Calculated properties

Ga₂NAs (#156), +1% equibiaxial strain in (0001) by r2SCAN => ρλ along the c-axis 112.9 10⁻¹⁶ Ω m², E_strained − E_unstrained 2.187 meV/atom, mean in-plane stress (negative in compression) 2.027 GPa
Co₂Zn₂Si (#164) by r2SCAN => ρλ along the c-axis 22.71 10⁻¹⁶ Ω m²
Ca₂AuB (#160) by LDA (remark: doubtful) => ρλ along the c-axis 35.86 10⁻¹⁶ Ω m²
AgPtPd₂ (#123) by PBEsol => ρλ along the c-axis 5.970 10⁻¹⁶ Ω m², Voigt-Reuss-Hill Poisson ratio ν_VRH 0.357, longitudinal sound velocity vl (polycrystalline) 4.473 km s⁻¹, transverse acoustic velocity vT in polycrystalline form 2.109 km s⁻¹, θD from elastic constants 286.0 K
SrRhGa₃ (#107) by r2SCAN => ρλ along the c-axis 16.48 10⁻¹⁶ Ω m²
Mg₃Cu₂In (#123), fixed Mg₃Pd₂In cell by r2SCAN => ρλ along the c-axis 10.24 10⁻¹⁶ Ω m²
BaRh₂As (#166), fixed BaRh₂Sb cell by PBEsol (remark: doubtful) => ρλ along the c-axis 123.6 10⁻¹⁶ Ω m²
ScHfAl (P4/nmm), on the lattice of ScHfSn by r2SCAN => ρλ along the c-axis 30.37 10⁻¹⁶ Ω m²
Y₂PtIn (#123) by r2SCAN => ρλ along the c-axis 18.88 10⁻¹⁶ Ω m²
Mg₄AgCu (#97) by PBEsol => ρλ along the c-axis 12.09 10⁻¹⁶ Ω m²
CuHfSn (P63mc) by PBEsol => ρλ along the c-axis 11.90 10⁻¹⁶ Ω m²
SrAg3Ga2 (P6/mmm) by r2SCAN => ρλ along the c-axis 10.89 10⁻¹⁶ Ω m²
CaIrCuSi₂ (#119) by r2SCAN => ρλ along the c-axis 14.23 10⁻¹⁶ Ω m²
LaYCu₂Si₂ (#164) by r2SCAN => ρλ along the c-axis 55.59 10⁻¹⁶ Ω m²
SrHfPt (#129) by r2SCAN => ρλ along the c-axis 95.36 10⁻¹⁶ Ω m²
LaHfPd2 (P4/mmm) by PBEsol => ρλ along the c-axis 13.05 10⁻¹⁶ Ω m²
SrNiAlGe₂ (#107) by r2SCAN => ρλ along the c-axis 15.56 10⁻¹⁶ Ω m²
Ag₃AuSn₂ (#164) by r2SCAN => ρλ along the c-axis 10.39 10⁻¹⁶ Ω m²
CaCu₂Zn₃ (#191) by r2SCAN => ρλ along the c-axis 7.783 10⁻¹⁶ Ω m²
Cu₅Al (#189) by r2SCAN => ρλ along the c-axis 6.924 10⁻¹⁶ Ω m²
Au2In3Ag (P-4m2) by r2SCAN => ρλ along the c-axis 12.40 10⁻¹⁶ Ω m²
CaHf2Ir2 (I4/mmm), on the lattice of CaNb2Ir2 by PBEsol => ρλ along the c-axis 11.20 10⁻¹⁶ Ω m²
HfZrCu (#129) by r2SCAN (remark: doubtful) => ρλ along the c-axis 29.91 10⁻¹⁶ Ω m²
Ta₂ZrWC₂ (#156) by r2SCAN => ρλ along the c-axis 89.20 10⁻¹⁶ Ω m²
VCuAl (#129) by r2SCAN => ρλ along the c-axis 58.72 10⁻¹⁶ Ω m²
PdNiSi (#129), fixed PdNiGe cell by PBEsol => ρλ along the c-axis 32.14 10⁻¹⁶ Ω m²
Sr₂PdAgP₂ (#187) by r2SCAN (remark: doubtful) => ρλ along the c-axis 19280 10⁻¹⁶ Ω m²
HfMg (#129), fixed HfCd cell by PBEsol => ρλ along the c-axis 24.60 10⁻¹⁶ Ω m²
Sr3InO (Pm-3m), -2% biaxial strain in the (001) plane by PBEsol => ρλ along the c-axis 30.35 10⁻¹⁶ Ω m², mean in-plane stress (negative in compression) -1.126 GPa
magnesium germanide (Mg₂Ge) (#129) by r2SCAN => ρλ along the c-axis 39.08 10⁻¹⁶ Ω m²
Al₂RuGa₃ (#166), fixed Mg₂RuGa₃ cell by r2SCAN => ρλ along the c-axis 17.95 10⁻¹⁶ Ω m²
BaPtSi₃ (#107) by PBEsol => ρλ along the c-axis 21.84 10⁻¹⁶ Ω m²